anti-La2O3-type Mg3Sb2, -0.5% uniaxial strain parallel to [11-20]; PBEsol; E(ε) − E(0) 0.108 meV atom⁻¹; applied uniaxial stress (σ > 0 for tension) -0.262 GPa
frankdicksonite (barium difluoride), -2% biaxial strain parallel to (111); RPBE; E(ε) − E(0) 4.540 meV atom⁻¹; half-trace of the in-plane stress tensor (compression negative) -1.790 GPa
B3 beryllium telluride, +1% uniaxial strain parallel to [111]; CHGNet 0.3.0 (machine-learned potential); E(ε) − E(0) 0.678 meV atom⁻¹; applied uniaxial stress (σ > 0 for tension) 0.800 GPa
B3 zinc monoxide, (111)-plane biaxial strain: -3%, cell clamped out of plane; PBEsol (remark: doubtful); E(ε) − E(0) 26.10 meV atom⁻¹
GaBPSb (P3m1), (0001)-plane biaxial strain: +4.5%, cell clamped out of plane; PBEsol; E(ε) − E(0) 49.41 meV atom⁻¹
metallic silver, +3% [001]/[110] shear strain; r2SCAN (remark: doubtful); E(ε) − E(0) 0.782 meV atom⁻¹
tetragonal lanthanum carbide, (001)-plane biaxial strain: +2%, cell clamped out of plane; SevenNet-0 (machine-learned potential); E(ε) − E(0) 8.275 meV atom⁻¹; half-trace of the in-plane stress tensor (compression negative) 3.673 GPa
fluorite cadmium difluoride (Fm-3m), +0.8% biaxial strain parallel to (001); AM05; E(ε) − E(0) 1.226 meV atom⁻¹; half-trace of the in-plane stress tensor (compression negative) 1.772 GPa
MgZnO2 (R-3m), +4.5% biaxial strain in the (0001) plane, other dimensions held; rigid-ion Morse (force field); E(ε) − E(0) 44.61 meV atom⁻¹; half-trace of the in-plane stress tensor (compression negative) 15.31 GPa
half-Heusler NiScSb, +1.2% uniaxial strain parallel to [001]; WC; E(ε) − E(0) 1.361 meV atom⁻¹; applied uniaxial stress (σ > 0 for tension) 2.164 GPa
iron diarsenide (Pnnm), -3% uniaxial strain parallel to [100]; r2SCAN; E(ε) − E(0) 12.59 meV atom⁻¹; applied uniaxial stress (σ > 0 for tension) -8.897 GPa
rutile zinc(II) fluoride, +2% biaxial strain parallel to (001); PBEsol; E(ε) − E(0) 3.133 meV atom⁻¹; half-trace of the in-plane stress tensor (compression negative) 2.549 GPa
antifluorite dilithium sulfide, -3% axial strain along [111] at fixed cross-section; PET-OMAD-S (machine-learned potential); E(ε) − E(0) 3.699 meV atom⁻¹; applied uniaxial stress (σ > 0 for tension) -2.746 GPa
T2-Al2MgC2, -1% uniaxial strain parallel to [11-20]; PET-OMat-S (machine-learned potential); E(ε) − E(0) 0.764 meV atom⁻¹; applied uniaxial stress (σ > 0 for tension) -2.239 GPa
zinc monoselenide, -2.4% axial strain along [001] at fixed cross-section; PBE; E(ε) − E(0) 3.070 meV atom⁻¹; applied uniaxial stress (σ > 0 for tension) -1.757 GPa
indium monophosphide, (001)-plane biaxial strain: +1.5%, cell clamped out of plane; vdW-DF-C09; E(ε) − E(0) 5.006 meV atom⁻¹; half-trace of the in-plane stress tensor (compression negative) 1.983 GPa
antifluorite dirubidium selenide (Fm-3m), -1.2% biaxial strain parallel to (001); PBE; E(ε) − E(0) 1.437 meV atom⁻¹; half-trace of the in-plane stress tensor (compression negative) -0.342 GPa
Al2GaN3 (I4/mmm), -0.75% biaxial strain parallel to (100); PBE; E(ε) − E(0) 2.020 meV atom⁻¹; half-trace of the in-plane stress tensor (compression negative) -4.709 GPa
ZnTe (F-43m), -3.6% biaxial strain in the (001) plane, other dimensions held; PBEsol (remark: doubtful); E(ε) − E(0) 32.19 meV atom⁻¹
β-MoB2 (R-3m), +0.5% biaxial strain in the (0001) plane; PET-OMat-S (machine-learned potential); E(ε) − E(0) 0.883 meV atom⁻¹; half-trace of the in-plane stress tensor (compression negative) 3.047 GPa
galena (PbS) (Fm-3m), +1.2% biaxial strain in the (001) plane; PBEsol; E(ε) − E(0) 3.434 meV atom⁻¹; half-trace of the in-plane stress tensor (compression negative) 1.787 GPa
B2NAs (P-4m2), (100)-plane biaxial strain: +2%, cell clamped out of plane; revTPSS; E(ε) − E(0) 11.86 meV atom⁻¹; half-trace of the in-plane stress tensor (compression negative) 9.803 GPa
Al2GaP3 (I-4m2), +1.6% uniaxial strain parallel to [001]; PET-OMat-S (machine-learned potential); E(ε) − E(0) 1.474 meV atom⁻¹; applied uniaxial stress (σ > 0 for tension) 1.446 GPa
graphite (carbon) (P63/mmc), +1.2% biaxial strain parallel to (0001); GFN1-xTB (tight binding); E(ε) − E(0) 11.14 meV atom⁻¹; half-trace of the in-plane stress tensor (compression negative) 16.90 GPa
antifluorite dilithium oxide, -3% biaxial strain parallel to (001); PBE+D3; E(ε) − E(0) 10.59 meV atom⁻¹; half-trace of the in-plane stress tensor (compression negative) -7.493 GPa
2H-carborundum, (10-10)-plane biaxial strain: +1%, cell clamped out of plane; Tersoff (force field); E(ε) − E(0) 3.678 meV atom⁻¹; half-trace of the in-plane stress tensor (compression negative) 5.721 GPa
indium metal (I4/mmm), -1.2% uniaxial strain parallel to [100]; MACE-MPA-0 (machine-learned potential) (remark: doubtful); E(ε) − E(0) 0.103 meV atom⁻¹; applied uniaxial stress (σ > 0 for tension) -0.104 GPa
rock-salt calcium monoselenide, -1% biaxial strain parallel to (001); r2SCAN+rVV10; E(ε) − E(0) 2.405 meV atom⁻¹; half-trace of the in-plane stress tensor (compression negative) -1.454 GPa
gallium monoarsenide, +1.5% uniaxial strain parallel to [001]; GFN1-xTB (tight binding); E(ε) − E(0) 0.917 meV atom⁻¹; applied uniaxial stress (σ > 0 for tension) 0.838 GPa
AlYN2 (P3m1), (0001)-plane biaxial strain: +3%, cell clamped out of plane; LDA; E(ε) − E(0) 22.33 meV atom⁻¹; half-trace of the in-plane stress tensor (compression negative) 8.190 GPa
γ-CuTi-type AgTi, (001)-plane biaxial strain: +3%, cell clamped out of plane; MACE-MPA-0 (machine-learned potential); E(ε) − E(0) 21.30 meV atom⁻¹; half-trace of the in-plane stress tensor (compression negative) 5.877 GPa
aluminium nitride, +1% biaxial strain parallel to (0001); MEAM (force field); E(ε) − E(0) 2.253 meV atom⁻¹; half-trace of the in-plane stress tensor (compression negative) 3.379 GPa